DFT results

| Crystal | Space group | Case | Functional | Remark | Result |
|---|---|---|---|---|---|
| tetragonal CaCu<sub>2</sub>GeSe<sub>4</sub> | I-42m | - | r²SCAN+rVV10+SOC | doubtful: it includes the strain energy of another functional's geometry | formation enthalpy -0.7 eV atom⁻¹ |
| rhombohedral VNi<sub>2</sub>Si<sub>3</sub> | R3m | Ge substitutional on Si (site 2 of 3), sublattice concentration 1/12 | PET-OMAD-S (machine-learned potential) | - | substitutional energy 0.4 eV |
| Sc<sub>6</sub>Zn<sub>5</sub>Sn | - | (010)-oriented film, approx. thickness: 7 Å, orientation: {110} (parent cubic basis) | HSE06 | - | average DOS within approximately ±0.2 eV of the Fermi level 0.663 states/eV per atom |
| tetragonal Y<sub>5</sub>CuTe<sub>4</sub>(110) surface | I4/m | t<sub>film</sub> = 13.4 Å | HSE06 | doubtful: the average over energy may be far from the value at the Fermi level itself, and can even change the other way | average DOS within approximately ±0.2 eV of the Fermi level 0.312 states/eV per atom |